Computed values

## a-InGaZnO4, O atom (bonded to 2 In, 1 Ga and 1 Zn; 2.82 Å from the defect) at an O vacancy (charge +2; the missing O was bonded to 2 Ga and 1 Zn; nearest metals Zn at 1.6 Å, Ga at 2.3 Å, Ga at 2.3 Å, Ga at 2.6 Å and Ga at 3.2 Å)
DFT-r2SCAN results
remark: not checked against measurements; a learned potential made the glass; without the cell's charged background, about 0.2 eV higher per unit of positive charge; with the core hole its sign may differ
initial-state O 1s binding-energy shift (relative to its element's mean in the defect-free film): 0.88 eV
initial-state O 1s binding-energy shift (relative to the same atom without the defect): 0.28 eV